First-principles data

crystal  symmetry  system  theory  ionization energy [eV]
CsRbBr2F2  I4mm  (100) surface, 6.2 Å film  r2SCAN+D3(BJ)  4.64
Sc2CrF8  C2/m  (110) surface, 10.2 Å film  r²SCAN  5.61
Sb2S3 (antimony sulfide)  P2_1/m  freestanding sheet, 2 layers  LDA  5.12
RbLiZnO2  C2/m  (110) surface, 12.7 Å film  GAM  3.28